Simulation summary

With DFT (PBEsol), we obtain for the band of the antisymmetric C-H stretch of CH3 bonded to C (4 modes per cell) at the reacting site after the step O-H* + O-Hf(NEtMe)3* → (O)2Hf(NEtMe)2* + HNEtMe (earlier: Hf(NEtMe)4 binds at O-H and loses NEtMe as HNEtMe) on amorphous SiO₂ with 4.1 OH/nm² (simulation cell of 1.5 nm²) (remark: such values missed their lab check in r2SCAN+rVV10; one small patch, and a learned potential made the glass; the product may have lower forms) an intensity-weighted average harmonic wavenumber of 3033 cm⁻¹.
Calculations on a substitutional nitrogen atom (NSi) in Si (charge -1, C3v symmetry, local vibrational mode: the only one, 2-fold degenerate) with DFT (r2SCAN) yield a mode frequency (harmonic) of 683 cm⁻¹, a harmonic frequency calculated in the 64-atom host supercell with one k-point of 679 cm⁻¹ and a harmonic vibrational frequency with the defect's ¹⁴N replaced by ¹⁵N of 665 cm⁻¹.